Calculated properties

Calculations on orthorhombic CdHSI (Pmn2<sub>1</sub>, orthorhombic) with optB86b-vdW yield a density of 4.79 g/cm³ and an energy above competing phases of 11 meV/atom.
Calculations on monoclinic CsAu(OH)<sub>2</sub> (C2, monoclinic) with DFT-r2SCAN yield a formation energy of -1.0 eV/atom.
Calculations on orthorhombic MgGeO<sub>3</sub> (Ibca, orthorhombic) with DFT-r2SCAN yield a formation energy of -2.3 eV/atom. As measured, MgGeO3 (phase not stated) has a formation enthalpy of -1208.3 kJ/mol (298 K).
Calculations on MgZr2S3 (P-3m1) with DFT-r2SCAN yield a density of 4.62 g/cm³, an energy above competing phases of 183 meV/atom, a cohesive energy of 5.27 eV/atom and a states at Fermi level of 0.23 per eV per atom.
Calculations on triclinic K<sub>3</sub>GeO<sub>3</sub>(NH<sub>2</sub>) (P-1, triclinic) with the static χ⁽²⁾, static, by perturbation theory yield a largest static d for like polarisations of 0.00 pm/V and a powder-averaged static d of 0.00 pm/V.
With DFT-r2SCAN, we obtain for Sr8Al12O21Te2 (Cm) a magnetic moment of 0.0 μB/atom.
Calculations on hexagonal Li<sub>2</sub>Zn<sub>3</sub>Si (P6<sub>3</sub>/mmc, hexagonal) with DFT-PBE yield a volume of 16 Å³/atom.
With r2SCAN, averaged at 300 K, we obtain for tetragonal RbBiF<sub>4</sub> (P4/mmm, tetragonal) a mean hole mass of 4.84 mₑ.